1. hexagonal Ag1 O2 Y1 (space group P6<sub>3</sub>/mmc), biaxial ε<sub>∥</sub> = +3.6%, (0001) plane: DFT (PBE) perpendicular strain ε<sub>⊥</sub> along the (0001) normal -2.079 %
2. ZrTaCN (space group R3m), +4.5% biaxial strain in the (0001) plane: DFT (PBE) perpendicular strain ε<sub>⊥</sub> along the (0001) normal -3.238 %
3. trigonal ordered Sc<sub>0.25</sub>In<sub>0.75</sub>N (space group P3m1), biaxial ε<sub>∥</sub> = +1.6%, (0001) plane: DFT (PBEsol) perpendicular strain ε<sub>⊥</sub> along the (0001) normal -1.719 %
4. 4H-SiC (space group P6<sub>3</sub>mc), biaxial ε<sub>∥</sub> = +0.75%, (0001) plane: DFT-LDA perpendicular strain ε<sub>⊥</sub> along the (0001) normal -0.155 %
5. rhombohedral Al3 O6 V1 (space group R3), biaxial ε<sub>∥</sub> = +1%, (0001) plane: DFT (PBE) perpendicular strain ε<sub>⊥</sub> along the (0001) normal -0.625 %
6. 3R-GaSe, biaxial ε<sub>∥</sub> = -1%, (0001) plane: r2SCAN+D3(BJ) perpendicular strain ε<sub>⊥</sub> along the (0001) normal 0.582 %
7. rhombohedral As2 Ga1 In4 P3 (space group R3m), biaxial ε<sub>∥</sub> = -1.2%, (0001) plane: DFT (PBEsol) perpendicular strain ε<sub>⊥</sub> along the (0001) normal 0.730 %
8. hexagonal Cr1 Mo2 N6 Ti3 (space group P-6), biaxial ε<sub>∥</sub> = +0.75%, (0001) plane: DFT (PBEsol) perpendicular strain ε<sub>⊥</sub> along the (0001) normal -0.343 %
9. Co2Cu3 (space group R-3m), +1.5% biaxial strain in the (0001) plane: DFT (PBEsol) perpendicular strain ε<sub>⊥</sub> along the (0001) normal -0.942 %
10. rhombohedral ordered Sn<sub>1.5</sub>Ge<sub>1.5</sub>N<sub>4</sub> (space group R3), biaxial ε<sub>∥</sub> = +0.8%, (0001) plane: DFT (PBE) perpendicular strain ε<sub>⊥</sub> along the (0001) normal -0.388 %
11. rhombohedral O3 Sn1 Zr1 (space group R3m), biaxial ε<sub>∥</sub> = -0.5%, (0001) plane: DFT (PBEsol) perpendicular strain ε<sub>⊥</sub> along the (0001) normal 0.557 %
12. hexagonal ordered Ta<sub>0.5</sub>Nb<sub>0.5</sub>C (space group P-6), biaxial ε<sub>∥</sub> = -1.2%, (0001) plane: DFT (PBEsol) perpendicular strain ε<sub>⊥</sub> along the (0001) normal 0.926 %